Simulation summary

According to HSE06, rubidium fluoride (RbF2) [I4/mmm, #139] has a D(E) averaged from about 0.2 eV below to about 0.2 eV above EF of 1.271 states/eV per atom and an average electron speed at the Fermi level of 1.341 10⁵ m/s.

According to HSE06, Nb2RuNiSn2 intermetallic [I-42d, #122] has a calculated minimum direct band gap of 0.894 eV.